DFT results

Calculations on an O₂Si≡Si• centre near the SiO2/Si(111) interface (1.4 Å into the amorphous SiO2 from interface 1, total charge 0, reaction: Si• + HCl → Si-Cl + H) with LC-ωPBE (remark: one path at one site in one model; the released atom ends up bonded, not free; an end point may not be fully relaxed; the path dips below its start; not checked against measurements) yield an energy of the initial state relative to the neutral dangling bond alone and HCl in the gas of 0.60 eV.
Calculations on a Ge dangling bond back-bonded to three Ge atoms near the HfO2/Ge(001) interface (0.7 Å into the Ge from interface 2, the lower (001) face of Ge against HfO2, total charge 0, reaction: among the atoms of Ge• + HCl, a step that breaks Ge-Ge, Hf-O and O-H and forms Ge-H and Hf-Cl) with DFT (r2SCAN) (remark: one path at one site in one model; the start was held apart, and is no minimum; not checked against measurements) yield an energy of the initial state relative to the neutral dangling bond alone and HCl in the gas of -1.43 eV.
With HISS, we obtain for a Si dangling bond (backed by two Si and one O) near the interface of Al2O3 on Si(001) (0.6 Å into the Si from interface 2, the lower (001) face of Si against Al2O3, total charge 0, reaction: Si• + HCl → Si-Cl + H) (remark: one path at one site in one model; the released atom ends up bonded, not free; an end point may not be fully relaxed; not checked against measurements) an energy of the initial state relative to the neutral dangling bond alone and HCl in the gas of 0.94 eV and an energy of the final state relative to the neutral dangling bond alone and HCl in the gas of -0.39 eV.